RbCaZnCl5 [C2/c]
functional: r2SCAN+rVV10
nearest neighbours (Zn–Cl): 2.26 Å
nearest neighbours (Ca–Cl): 2.61 Å
nearest neighbours (Rb–Cl): 3.14 Å

Ba6 Ga4 O15 Sc2 [P2/c, No. 13]
functional: DFT-HSE06
calculated least direct gap: 5.14 eV
calculated band gap with spin-orbit coupling: 5.13 eV

Ba1 Pa1 Rb2 Se4 [P2/m, No. 10]
functional: r2SCAN+rVV10
nearest neighbours (Pa–Se): 2.84 Å
nearest neighbours (Ba–Se): 3.21 Å
nearest neighbours (Rb–Se): 3.37 Å

Ba2LaPaO6 [P21/c]
functional: DFT-r2SCAN
quadrupole coupling size (La): 18.6 MHz
highest NQR line (La): 3.90 MHz
field gradient Vzz (Pa): 9.45 ×10²¹ V/m²
field gradient's asymmetry (Pa): 0.74